pyrochlore La2Hf2O7 in Fd-3m by r²SCAN, quasi-harmonic to first order => average linear CTE at 300 K (r2SCAN) 9.0 10⁻⁶/K, linear thermal expansivity α averaged from 300 K to 1000 K using the r2SCAN meta-GGA 10.0 10⁻⁶/K, Grüneisen γ (300 K, r²SCAN) 1.97, thermal pressure coefficient αK_T at 300 K calculated with r²SCAN 4.65 MPa/K [measured: linear thermal expansion coefficient = 8.76 10⁻⁶/K]
KLiZnO₂ in C2/m by r²SCAN, quasi-harmonic to first order => average linear CTE at 300 K (r2SCAN) 18.9 10⁻⁶/K, Grüneisen γ (300 K, r²SCAN) 1.36, thermal pressure coefficient αK_T at 300 K calculated with r²SCAN 3.59 MPa/K